DFT results

amorphous gallium zinc oxide with an atomic Ga:Zn ratio of 1:2, O atom (bonded to 1 Ga and 3 Zn; 3.36 Å from the defect) at an O vacancy holding one H (charge -1; as H on metal; the missing O was bonded to 1 Ga and 3 Zn; nearest metals Zn at 1.7 Å, Ga at 1.9 Å, Zn at 1.9 Å, Zn at 2.0 Å and Zn at 3.5 Å) by HSE06 on r²SCAN geometries (remark: such values missed their lab check; a learned potential made the glass; it may ionize in a larger cell; metals trap two of the electrons, and in HSE06 such forms are almost never as stable as charge +1) → C_Q(¹⁷O) -2.46 MHz
amorphous indium zinc oxide with an atomic In:Zn ratio of 1:1, O atom (bonded to 4 Zn; 2.55 Å from the defect) at an O vacancy with one H 2.2 Å away (charge -1; as H on metal; the missing O was bonded to 2 In and 1 Zn; the metals nearest to the vacant site are Zn at 1.7 Å, In at 1.7 Å, In at 1.9 Å, Zn at 3.1 Å and Zn at 3.5 Å) by LAK on r²SCAN geometries (remark: such values missed their lab check; a learned potential made the glass; it may ionize in a larger cell; metals trap two of the electrons, and in HSE06 such forms are almost never as stable as charge +1) → C_Q(¹⁷O) -1.04 MHz
amorphous In-Ga-Zn oxide (In:Ga:Zn = 1:4:1), O atom (bonded to 2 Ga and 1 Zn at 1.82 to 1.94 Å), defect-free, quenched sample 7 by DFT (r2SCAN) (remark: such values missed their lab check; a learned potential made the glass) → C_Q(¹⁷O) 5.64 MHz, EFG tensor asymmetry 0.37
amorphous Ga-Zn oxide (Ga:Zn = 5:1), O atom (bonded to 3 Ga; to 2 Ga and 1 Zn without the defect; 2.29 Å from the defect) at an O vacancy holding two H (charge +2; as one H on metal and a hydroxyl; the missing O was bonded to 3 Ga; nearest metals Ga at 1.9 Å, Ga at 2.0 Å, Ga at 2.1 Å, Zn at 3.0 Å and Ga at 3.1 Å) by LAK on r²SCAN geometries (remark: such values missed their lab check; a learned potential made the glass) → C_Q(¹⁷O) 6.94 MHz
amorphous gallium zinc oxide with an atomic Ga:Zn ratio of 1:1, O atom (bonded to 1 Ga and 2 Zn; 2.60 Å from the defect) at an O vacancy with one H 2.8 Å away (charge -1; as H on metal; the missing O was bonded to 2 Ga and 1 Zn; the metals nearest to the vacant site are Ga at 1.5 Å, Zn at 1.9 Å, Ga at 2.1 Å, Zn at 3.3 Å and Ga at 3.4 Å) by LAK on r²SCAN geometries (remark: such values missed their lab check; a learned potential made the glass; metals trap two of the electrons) → C_Q(¹⁷O) 5.60 MHz
amorphous indium gallium oxide with an atomic In:Ga ratio of 2:1, O atom (bonded to 3 In and 1 Ga at 2.05 to 2.25 Å), defect-free, melt-quenched sample 8 by HSE06 on r²SCAN geometries (remark: such values missed their lab check; a learned potential made the glass) → C_Q(¹⁷O) -3.33 MHz
a-InGaZnO (In:Ga:Zn = 3:1:1), O atom (bonded to 4 In at 2.11 to 2.61 Å), defect-free, melt-quenched sample 7 by DFT (r2SCAN) (remark: such values missed their lab check; a learned potential made the glass) → C_Q(¹⁷O) 3.98 MHz, EFG tensor asymmetry 0.29
amorphous indium gallium oxide with an atomic In:Ga ratio of 1:1, O atom (bonded to 1 In and 2 Ga at 1.81 to 2.27 Å), defect-free, melt-quenched sample 7 by DFT (r2SCAN) (remark: such values missed their lab check; a learned potential made the glass) → C_Q(¹⁷O) 3.85 MHz, EFG tensor asymmetry 0.28
amorphous indium zinc oxide with an atomic In:Zn ratio of 5:1, O atom (bonded to 4 In at 2.04 to 2.30 Å), defect-free, melt-quenched sample 6 by HSE06 on r²SCAN geometries (remark: such values missed their lab check; a learned potential made the glass) → C_Q(¹⁷O) 2.81 MHz
a-InGaZnO (In:Ga:Zn = 2:3:1), O atom (bonded to 1 In, 1 Ga and 1 Zn; 2.74 Å from the defect) at interstitial H (charge -1; as H on metal; nearest metals Zn at 1.6 Å, Zn at 1.8 Å, In at 2.6 Å, Ga at 3.1 Å and Ga at 3.4 Å) by LAK on r²SCAN geometries (remark: such values missed their lab check; a learned potential made the glass; usually not the lowest form at this charge; includes a lasting rearrangement of the glass) → C_Q(¹⁷O) 5.08 MHz
amorphous gallium zinc oxide with an atomic Ga:Zn ratio of 1:5, O atom (bonded to 1 Ga and 3 Zn; 2.94 Å from the defect) at an O vacancy (charge +2; the missing O was bonded to 1 Ga and 3 Zn; nearest metals Zn at 2.2 Å, Zn at 2.4 Å, Zn at 2.8 Å, Ga at 2.9 Å and Ga at 3.1 Å) by LAK on r²SCAN geometries (remark: such values missed their lab check; a learned potential made the glass; includes a lasting rearrangement of the glass) → C_Q(¹⁷O) 1.99 MHz
amorphous indium gallium oxide with an atomic In:Ga ratio of 1:2, O atom (bonded to 1 In and 2 Ga at 1.84 to 2.12 Å), defect-free, melt-quenched sample 5 by DFT (r2SCAN) (remark: such values missed their lab check; a learned potential made the glass) → C_Q(¹⁷O) 5.00 MHz, EFG tensor asymmetry 0.47
amorphous indium zinc oxide with an atomic In:Zn ratio of 2:1, O atom (bonded to 2 In and 2 Zn; 3.98 Å from the defect) at interstitial H (charge +1; as a hydroxyl; nearest metals Zn at 2.4 Å, Zn at 2.5 Å, Zn at 2.5 Å, In at 2.8 Å and Zn at 2.9 Å) by DFT (r2SCAN) (remark: such values missed their lab check; a learned potential made the glass) → C_Q(¹⁷O) 2.15 MHz, EFG tensor asymmetry 0.46
am-Ga2O3, O atom (bonded to 3 Ga; 2.55 Å from the defect) at an O vacancy holding one H (charge -1; as H on metal; the missing O was bonded to 3 Ga; nearest metals Ga at 2.0 Å, Ga at 2.0 Å, Ga at 2.6 Å, Ga at 2.7 Å and Ga at 3.0 Å) by LAK on r²SCAN geometries (remark: such values missed their lab check; a learned potential made the glass; metals trap two of the electrons) → C_Q(¹⁷O) 3.47 MHz
a-InGaZnO (In:Ga:Zn = 1:3:6), O atom (bonded to 1 In, 1 Ga and 1 Zn; 2.86 Å from the defect) at an O vacancy holding one H (charge -1; as H on metal; the missing O was bonded to 2 Ga and 1 Zn; nearest metals Ga at 1.7 Å, Zn at 1.9 Å, Ga at 2.5 Å, Zn at 3.2 Å and Ga at 3.3 Å) by LAK on r²SCAN geometries (remark: such values missed their lab check; a learned potential made the glass; it may ionize in a larger cell; metals trap two of the electrons, and in HSE06 such forms are almost never as stable as charge +1) → C_Q(¹⁷O) 3.57 MHz
amorphous In-Ga-Zn oxide (In:Ga:Zn = 2:1:3), O atom (bonded to 2 Ga and 1 Zn; 3.91 Å from the defect) at interstitial H (charge -1; as H on metal; nearest metals Zn at 1.6 Å, Zn at 1.7 Å, Zn at 2.8 Å, Zn at 2.8 Å and Ga at 3.0 Å) by HSE06 on r²SCAN geometries (remark: such values missed their lab check; a learned potential made the glass; usually not the lowest form at this charge; the sign means little, as η is near 1) → C_Q(¹⁷O) -4.75 MHz
amorphous gallium zinc oxide with an atomic Ga:Zn ratio of 2:1, O atom (bonded to 2 Ga and 1 Zn; 3.89 Å from the defect) at an O vacancy with one H 2.6 Å away (charge -1; as H on metal; the missing O was bonded to 3 Ga; the metals nearest to the vacant site are Ga at 1.4 Å, Ga at 1.6 Å, Ga at 2.2 Å, Ga at 3.4 Å and Zn at 3.4 Å) by LAK on r²SCAN geometries (remark: such values missed their lab check; a learned potential made the glass; metals trap two of the electrons) → C_Q(¹⁷O) 5.61 MHz
amorphous indium gallium oxide with an atomic In:Ga ratio of 1:5, O atom (bonded to 1 In and 2 Ga; 2.77 Å from the defect) at interstitial H (charge +1; as a hydroxyl; nearest metals Ga at 2.5 Å, In at 2.6 Å, Ga at 2.6 Å, Ga at 2.7 Å and In at 2.8 Å) by HSE06 on r²SCAN geometries (remark: such values missed their lab check; a learned potential made the glass) → C_Q(¹⁷O) 5.30 MHz
amorphous indium zinc oxide with an atomic In:Zn ratio of 1:5, O atom (bonded to 2 In and 3 Zn; 2.96 Å from the defect) at an O vacancy (charge 0; the missing O was bonded to 4 Zn; nearest metals Zn at 1.7 Å, Zn at 1.7 Å, Zn at 1.8 Å, Zn at 2.4 Å and Zn at 3.2 Å) by DFT (r2SCAN) (remark: such values missed their lab check; a learned potential made the glass) → C_Q(¹⁷O) 1.73 MHz, EFG tensor asymmetry 0.70
amorphous In-Ga-Zn oxide (In:Ga:Zn = 2:1:2), O atom (bonded to 3 In at 2.07 to 2.12 Å), defect-free, quenched sample 6 by DFT (r2SCAN) (remark: such values missed their lab check; a learned potential made the glass) → C_Q(¹⁷O) 4.99 MHz, EFG tensor asymmetry 0.13
amorphous In2O3, O atom (bonded to 4 In at 2.16 to 2.23 Å) (the higher in coupling of 2 such), defect-free, quenched sample 7 by DFT (r2SCAN) (remark: such values missed their lab check; a learned potential made the glass; the sign means little, as η is near 1) → C_Q(¹⁷O) 1.74 MHz, EFG tensor asymmetry 0.93
amorphous indium zinc oxide with an atomic In:Zn ratio of 1:2, O atom (bonded to 2 In and 2 Zn; 3.00 Å from the defect) at an O vacancy (charge 0; the missing O was bonded to 2 In and 2 Zn; nearest metals In at 1.5 Å, Zn at 1.9 Å, Zn at 2.4 Å, In at 2.5 Å and Zn at 2.9 Å) by HSE06 on r²SCAN geometries (remark: such values missed their lab check; a learned potential made the glass; includes a lasting rearrangement of the glass) → C_Q(¹⁷O) -2.65 MHz
amorphous In-Ga-Zn oxide (In:Ga:Zn = 3:2:1), O atom (bonded to 2 In and 2 Ga; 3.16 Å from the defect) at an O vacancy (charge 0; the missing O was bonded to 1 In and 2 Ga; nearest metals In at 1.7 Å, Ga at 1.8 Å, Ga at 2.6 Å, Ga at 3.1 Å and In at 3.8 Å) by DFT (r2SCAN) (remark: such values missed their lab check; a learned potential made the glass) → C_Q(¹⁷O) -2.23 MHz, EFG tensor asymmetry 0.53
a-InGaZnO4 at a low density of 5.24 g/cm³, O atom (neighbours Zn at 1.92 Å (which has 4 O), In at 2.07 Å (4 O), In at 2.12 Å (4 O); 1.87 Å from the defect) at an O vacancy (charge +2; the missing O was bonded to 1 In, 1 Ga and 1 Zn; nearest metals Zn at 1.8 Å, In at 2.3 Å, Ga at 2.5 Å, Ga at 3.5 Å and In at 4.0 Å) by HSE06 on r²SCAN geometries (remark: such values missed their lab check; a learned potential made the glass; includes a lasting rearrangement of the glass) → C_Q(¹⁷O) 6.59 MHz, EFG tensor asymmetry 0.12